Ga$_2$Al$_2$AsSb$_3$ (space group Cm) by r²SCAN (remark: without LO-TO splitting) → top zone-centre optical mode 336 cm-1
Sc$_2$SbSe (space group R3m) by GGA-PBEsol → room-temperature resistivity 66.3 μΩ cm
Hf$_4$N$_2$AsTe (space group P$\bar{6}$m2) by r²SCAN → average DOS within approximately ±0.2 eV of the Fermi level 0.372 states/eV per atom
Sc$_2$SSe$_2$ (space group R$\bar{3}$m) by DD-RSH-CAM → calculated band gap 2.20 eV